DFT results

At the LAK level, PdPtNiTe6 in P312 shows a mean density of states in a window of roughly ±0.4 eV centred on E_F of 0.434 states/eV per atom.
At the r2SCAN+D3(BJ)-ATM level, hexagonal InCu5 in #189 shows a formation energy from the elements of 0.01 eV per atom.
According to r2SCAN+rVV10, a (11-20) slab of trigonal ZrLi2F6 (thickness t = 10.0 Å) (remark: doubtful: the cell isn't fully relaxed) has a surface formation energy of 0.85 J/m^2.
According to r²SCAN, a chromium atom occupying a molybdenum lattice site (Cr_Mo) (site 1 of 3) in trigonal SnMo3S7Te in #156 (1 of 9 replaced) has a mean density of states in a window of roughly ±0.4 eV centred on E_F of 0.120 states/eV per atom, a total spin magnetic moment of the cell of 0.021 μ_B and a max. atomic spin moment m_s of 1.899 μ_B.
According to PET-MAD-S 1.6 (machine-learned potential), monoclinic Cd5SSe2Te2 in #8 has a lowest optical phonon frequency at Γ (imaginary shown as negative) of 31.38 1/cm.
At the HSE06 level, a neutral Ge-on-Ni antisite in SrNiGe2 in R-3m (32-atom cell) shows a mean density of states in a window of roughly ±0.4 eV centred on E_F of 0.245 states/eV per atom.
According to LDA, a (11-20) slab of rhombohedral SnGe4S2Se3 in #160 (thickness t = 3.9 Å) (remark: doubtful: it includes the strain energy of another functional's geometry) has a surface formation energy of 0.34 J/m^2.
According to HSE06, the neutral cobalt vacancy (V_Co) in cubic Co3Si in #221 (32-atom supercell, Co-rich conditions) (remark: doubtful: it includes the strain energy of another functional's geometry) has an energy of formation of 1.55 eV.